When LiYPdSn [F-43m, #216] is calculated with GGA-PBEsol, the lowest Γ-point phonon frequency excluding acoustic modes (imaginary reported as negative) is 131.4 cm^-1 and the ne − no is 0.000.
When Hf3V2In [Cmmm, #65] is calculated with GGA-PBEsol, the lowest Γ-point phonon frequency excluding acoustic modes (imaginary reported as negative) is 53.20 cm^-1.
When MgHg7SSe7 [P3m1, #156] is calculated with PET-MAD-S 1.6 (machine-learned potential), the lowest Γ-point phonon frequency excluding acoustic modes (imaginary reported as negative) is 14.24 cm^-1.
When CuZn2Si [Pmm2, #25] is calculated with PET-OMAD-S (machine-learned potential), the lowest Γ-point phonon frequency excluding acoustic modes (imaginary reported as negative) is 47.29 cm^-1.
We ran MACE-MPA-0 (machine-learned potential) on W2MoPt [Pmmm] and found that its lowest Γ-point phonon frequency excluding acoustic modes (imaginary reported as negative) is -36.80 cm^-1.
We ran MACE-MPA-0+D3(BJ) (machine-learned potential) on In4AlSb5 [I-4m2, #119] and found that its lowest Γ-point phonon frequency excluding acoustic modes (imaginary reported as negative) is 36.48 cm^-1.
When B2PAs [P-4m2, #115] (ε_biax = -1.5% in the (100) plane) is calculated with HSE06 hybrid DFT, the lowest Γ-point phonon frequency excluding acoustic modes (imaginary reported as negative) is 260.5 cm^-1.
We ran PET-OMat-S (machine-learned potential) on Nb4TiCN4 [P-6m2] and found that its lowest Γ-point phonon frequency excluding acoustic modes (imaginary reported as negative) is 97.26 cm^-1.
We ran r2SCAN meta-GGA on L12 TiIr3 [Pm-3m] (+2% biaxial strain in the (001) plane) and found that its lowest Γ-point phonon frequency excluding acoustic modes (imaginary reported as negative) is 119.8 cm^-1.
When Mn2As [P4/nmm, #129] is calculated with GGA-PBEsol, the lowest Γ-point phonon frequency excluding acoustic modes (imaginary reported as negative) is 68.25 cm^-1.
When SnSi4Ge2C [Cm, #8] (-4.5% equibiaxial strain in (001), other strain components zero) is calculated with GFN1-xTB (tight binding), the lowest Γ-point phonon frequency excluding acoustic modes (imaginary reported as negative) is -49.69 cm^-1.
When alpha-CF4 [C2/c] (at 4 GPa) is calculated with r2SCAN+D3(BJ), the lowest Γ-point phonon frequency excluding acoustic modes (imaginary reported as negative) is 73.88 cm^-1.
When Li3Sc3Ag3Al2Ga [Imm2, #44] is calculated with r2SCAN meta-GGA, the lowest Γ-point phonon frequency excluding acoustic modes (imaginary reported as negative) is 72.11 cm^-1.
When WSCl4 [P-1, #2] (under 2 GPa pressure) is calculated with HSE06+D3(BJ), the lowest Γ-point phonon frequency excluding acoustic modes (imaginary reported as negative) is 58.24 cm^-1.
We ran GGA-PBEsol on ScPdSi [P63/mmc] and found that its lowest Γ-point phonon frequency excluding acoustic modes (imaginary reported as negative) is -69.10 cm^-1.
When MgCd2HgSeTe3 [Cm, #8] is calculated with PET-OMat-S (machine-learned potential), the lowest Γ-point phonon frequency excluding acoustic modes (imaginary reported as negative) is 25.68 cm^-1.